Computed values

* α-cristobalite SiO2(101) with 4.9 single silanols per nm², etch step (*O)3Si(NH2) + HF(g) + H2O(g) → (*O)2SiF(NH2) + *OH + H2O(g) (HF breaking the Si-O back bond, with H2O as the proton's relay), 1.63 nm² cell: HSE06-D3(BJ)//r2SCAN+rVV10 with a ωB97M-V cluster correction (remark: not checked against measurements; a better way to the gas may need less) energy required to desorb the volatile reaction product 0.51 eV